First-principles data

Q: What does r2SCAN give for perovskite SrHfS3 in Pnma?
A: The volume is 23.3 Å³/atom.